When the solute Cu on the (111) surface of Al [Fm-3m] (unreconstructed, with the B step (close-packed, with a triangular microfacet), on the vicinal (332) surface with terraces 13.1 Å wide, one Cu per 8.5 Å of step, with Cu as an adatom on the terrace, in an fcc hollow) is calculated with DFT (PBEsol), the height relative to the unrelaxed terrace is 1.65 Å and the shortest copper-aluminum distance is 2.38 Å.

When adsorbed atomic H on the (100) surface of cubic TiN [#225] (surface: vicinal (501), unreconstructed, step direction: [010], terrace width: 10.5 Å, coverage: 1 H per 8.4 Å of step, site: terrace center, N neighbors: 1 (terrace)) is calculated with DFT (PBEsol), the height relative to the unrelaxed terrace is 1.55 Å and the shortest hydrogen-nitrogen distance is 1.04 Å.